Computed values

Task: estimate the PBEsol result for Pt3Ag7 (Amm2, orthorhombic).
Answer: theoretical band gap 0.0 eV

Q: What does r2SCAN+rVV10 give for Ni2S2ClI (Pmm2)?
A: The mean atomic volume is 20 Å^3/atom.

Task: estimate the r²SCAN result for Cr3Al2B2 (Cmmm, orthorhombic) (remark: not the ground state).
Answer: magnetic moment per atom 0.5 μ_B/atom

Q: What does LDA give for NbSn4S8Se2 (P3m1, trigonal) (+4.5% [11-20]/[0001] shear strain)?
A: The average DOS within approximately ±0.4 eV of the Fermi level is 0.177 states/eV per atom.

Task: estimate the LDA result for Pb3Sb2O8 (C2/m, monoclinic) ((001) in-plane biaxial strain of +3%, no out-of-plane cell relaxation) (remark: doubtful).
Answer: directionally averaged hole effective mass (harmonic mean) 1.459 m₀

Q: What does PBEsol give for ZrV2S (Cmcm, orthorhombic)?
A: The formation energy from the elements is -0.8 eV atom⁻¹.

Task: estimate the LDA result for Li2MgSnSe4 (I-4, tetragonal).
Answer: conduction-band effective mass 0.27 m₀

Task: estimate the PBEsol result for Al6N5As (R3, rhombohedral) ((0001) in-plane biaxial strain of +0.5%).
Answer: conduction-band effective mass 0.24 m₀

Task: estimate the r²SCAN result for Ni8Al2P (Immm, orthorhombic) (+2.4% [100] uniaxial strain).
Answer: mean atomic volume 11 Å^3/atom

Q: What does PBEsol give for Fe2Co2In (R-3m)?
A: The formation energy from the elements is 0.1 eV atom⁻¹.

Task: estimate the DD-PBE0 result for GeIBr (C2/m, monoclinic).
Answer: theoretical band gap 2.8 eV

Task: estimate the r²SCAN result for Ba3SrGe2O6 (P-3m1, trigonal) ((10-10) in-plane biaxial strain of +2%).
Answer: theoretical band gap 2.5 eV

Q: What does r²SCAN give for Mn2Pd4InAs (R-3m, rhombohedral) (at the lattice parameters of Mn2Pd4InSb)?
A: The average DOS within approximately ±0.2 eV of the Fermi level is 0.366 states/eV per atom, the spin polarisation of the electronic states near the Fermi level is -16.17 % and the highest spin magnetic moment among all atomic sites is 4.356 μ_B.

Q: What does r2SCAN+D3(BJ) give for C12H11Cl3CoN6 (P-1, triclinic)?
A: The highest spin magnetic moment among all atomic sites is 2.472 μ_B.

Q: What does r²SCAN give for Pt3Te2 (Cmcm, orthorhombic)?
A: The formation energy from the elements is -0.1 eV atom⁻¹.

Task: estimate the LDA result for cubic PbTiO3 (Pm-3m).
Answer: theoretical band gap 1.5 eV